Computed values

gaseous POBr (name: bromooxophosphorus) was studied in CCSD(T)//ωB97X-D3(BJ) (remark: not checked against measurements), where its IP_vert equals 10.83 eV, its adiabatic ionization energy equals 10.67 eV, its vertical electron affinity (VEA) equals 1.15 eV, its adiabatic electron affinity Eea equals 1.50 eV and its anion vertical electron detachment energy (VEDE) equals 1.74 eV. Within ωB97M-V//ωB97X-D3(BJ), gaseous NH2I (name: iodoamine) is found to have an IP_vert of 9.31 eV. Within CCSD(T)//ωB97X-D3(BJ), gaseous CoH2Cl (name: chlorodihydridocobalt) (remark: not checked against measurements; a ground state's spin is unsure; a species has a lower, rearranged form) is found to have an IP_vert of 9.61 eV and a vertical electron affinity (VEA) of 1.70 eV. Within B2GP-PLYP-D3(BJ)//ωB97X-D3(BJ), gaseous OEt (name: ethoxyl radical) (remark: not checked against measurements; a structure keeps a stray imaginary mode) is found to have an IP_vert of 10.41 eV, an AIE (cation rearranges) of 6.29 eV and a vertical electron affinity (VEA) of 1.46 eV. Within CCSD(T)//ωB97X-D3(BJ), gaseous TiCl3(NH3) (name: amminetrichlorotitanium) (remark: not checked against measurements; a large triples correction) is found to have an IP_vert of 7.64 eV and an adiabatic ionization energy of 7.26 eV. Within PBE0-D3(BJ)//ωB97X-D3(BJ), gaseous IrH2F (name: fluorodihydridoiridium) (remark: not checked against measurements) is found to have an IP_vert of 9.54 eV, an adiabatic ionization energy of 9.42 eV, a vertical electron affinity (VEA) of 1.01 eV, an adiabatic electron affinity Eea of 2.26 eV and an anion vertical electron detachment energy (VEDE) of 2.46 eV. gaseous HfEt(NMe2) (name: (dimethylamido)(ethyl)hafnium) was studied in ωB97M-V//ωB97X-D3(BJ) (remark: not checked against measurements; the spin-orbit correction may lower a closed shell slightly too much), where its IP_vert equals 6.31 eV and its AIE (cation rearranges) equals 5.92 eV. Within CCSD(T)//ωB97X-D3(BJ), gaseous SOCl2 (name: thionyl chloride) (remark: not checked against measurements) is found to have an IP_vert of 11.18 eV, an adiabatic ionization energy of 10.77 eV, a vertical electron affinity (VEA) of 0.44 eV and an anion vertical electron detachment energy (VEDE) of 4.36 eV.